[HSE06 hybrid DFT] 1T-hafnium(IV) sulfide (P-3m1, No. 164), substitutional yttrium impurity at the hafnium site (Y_Hf): distance between Y and its nearest neighbor S in the -1 charge state = 2.66 angstrom, Δr(Y) from the lattice site, q = -1 = 0.00 angstrom